r2SCAN run on cubic IrNbTiV in F-43m finished: electron occupation of the 5d subshell per iridium atom = 7.8, Ir 5d-band center vs. EF (occupied states) = -3.64 eV
r2SCAN run on tetragonal Al3MnRu4 in P4/mmm finished: elastic modulus c11 = 407 GPa, elastic modulus c12 = 102 GPa, elastic modulus c13 = 153 GPa, elastic modulus c33 = 363 GPa, elastic modulus c44 = 148 GPa, elastic modulus c66 = 105 GPa
r2SCAN run on Zr2Pd9Zn in P4/mmm finished: real part of the dielectric constant at a wavelength of 633 nm = 17, ε2 at 633 nm = 39
r2SCAN+rVV10 run on orthorhombic BaMgSrTe3 in Pnma finished: calculated direct gap Eg,dir with spin-orbit coupling included = 1.69 eV
r2SCAN run on hexagonal Al3RhRu2Sc3 in P-62m finished: reflectance at 450 nm = 60 %, reflectance at 550 nm = 63 %, reflectance at 633 nm = 62 %, reflectance at 650 nm = 61 %
r2SCAN run on cubic N8TaTi7 in Fm-3m finished: E_f = -1.8 eV/atom
r2SCAN+rVV10 run on orthorhombic PaRb3Te4 in Cmmm finished: electron density-of-states effective mass = 13 m_e, effective density of states in the conduction band at 300 K = 1.2e+21 per cm³, spacing of the two lowest CBs = 0.00 eV, hole mass = 1.1 m_e, mdh* = 1.0 m_e, valence band effective density of states Nv at 300 K = 2.6e+19 per cm³
r2SCAN run on monoclinic O6SnV2 in C2/m finished: V-site μ_spin magnitude (incl. SOC) = 0.76 μ_B, total spin moment M_spin with spin–orbit coupling (SOC) = 2.00 μB per formula unit
r2SCAN+U run on monoclinic BiCu2O6Ru in C2/c finished: electron occupation of the 6s subshell per bismuth atom = 1.6, centre of gravity of the occupied Bi 6s states with respect to the top of the valence band = -9.25 eV, electron occupation of the 6p subshell per bismuth atom = 1.5, centre of gravity of the occupied Bi 6p states with respect to the top of the valence band = -4.00 eV, electron occupation of the 3d subshell per copper atom = 9.2, centre of gravity of the occupied Cu 3d states with respect to the top of the valence band = -3.86 eV
r2SCAN run on tetragonal Ca2Cu4Ga3Mg in P-4m2 finished: N(EF) = 0.45 per eV per atom
r2SCAN+rVV10 run on trigonal Cl6NaPbY in P-31c finished: nearest-neighbour Y–Cl distance = 2.64 angstrom, nearest-neighbour Na–Cl distance = 2.75 angstrom, nearest-neighbour Pb–Cl distance = 2.89 angstrom
r2SCAN shifted to the HSE06 gap run on orthorhombic CdCuO4Pt in Imma finished: static refractive index n(0) = 2.35, high-frequency dielectric constant ε∞ = 5.53, refractive index at a wavelength of 589 nm = 2.49, Δn(λ → ∞) = 0.135, Δn(589 nm) = 0.161, Abbe number = 10
r2SCAN run on tetragonal Nb8Ru in I4/mmm finished: electron occupation of the 4d subshell per niobium atom = 4.2, Nb 4d-band center vs. EF (occupied states) = -1.80 eV, electron occupation of the 4d subshell per ruthenium atom = 7.2, Ru 4d-band center vs. EF (occupied states) = -2.74 eV
r2SCAN run on hexagonal Nd5P12Ru19 in P-62m finished: N(EF) = 0.45 per eV per atom
r2SCAN run on tetragonal ordered ZrPtCuIn0.5Al0.5 in P-4m2 finished: electron occupation of the 5s subshell per indium atom = 1.2, In 5s-band center vs. EF (occupied states) = -6.63 eV, electron occupation of the 5p subshell per indium atom = 2.6, In 5p-band center vs. EF (occupied states) = -3.31 eV, electron occupation of the 3p subshell per aluminum atom = 2.6, Al 3p-band center vs. EF (occupied states) = -3.44 eV
r2SCAN+rVV10 run on orthorhombic AuLaSSe2Sr in Cmcm finished: E_f = -1.8 eV/atom
r2SCAN+rVV10 run on tetragonal ordered Mg0.5Zn0.5Te in P-4m2 finished: electron occupation of the 3d subshell per zinc atom = 10, centre of gravity of the occupied Zn 3d states with respect to the top of the valence band = -6.51 eV, electron occupation of the 5s subshell per tellurium atom = 1.9, centre of gravity of the occupied Te 5s states with respect to the top of the valence band = -10.53 eV, electron occupation of the 5p subshell per tellurium atom = 5.2, centre of gravity of the occupied Te 5p states with respect to the top of the valence band = -1.87 eV
r2SCAN+rVV10 run on monoclinic Br8H2Mo in C2/m finished: convex hull distance ΔE_hull = 28 meV per atom, cohesive energy = 2.43 eV/atom, ρ_calc = 4.22 g/cc
r2SCAN run on rhombohedral LiSe2Tb in R-3m finished: elastic modulus c11 = 100 GPa, elastic modulus c12 = 27.5 GPa, elastic modulus c13 = 20.4 GPa, elastic modulus c33 = 68.4 GPa, elastic modulus c44 = 18.6 GPa, elastic modulus c14 = -3.5 GPa
r2SCAN run on tetragonal Pd9TeV2 in P4/mmm finished: average volume of vanadium atoms by Bader partitioning = 10.2 Å3, average volume of palladium atoms by Bader partitioning = 16.0 Å3, average volume of tellurium atoms by Bader partitioning = 19.5 Å3
r2SCAN run on Rh5Ga4Sn in P4/mmm finished: V/N = 14 Å^3/atom
r2SCAN+rVV10 run on monoclinic K2PuS6Sc2 in C2/m finished: Pu local moment = 3.96 μ_B
r2SCAN run on hexagonal Ge4Ir6Y in P-6m2 finished: V/N = 16 Å^3/atom
r2SCAN run on monoclinic CuO4Se in C2/c finished: E_f = -0.7 eV/atom; vs measured: CuO4Se (phase not stated): formation enthalpy = -114.36 kcal/mol (298 K)